Calculated properties

Compound, Space group, Functional, Surface energy [J/m²]
diboron trisulfide (20-1) surface, C2, DFT (r2SCAN), 0.09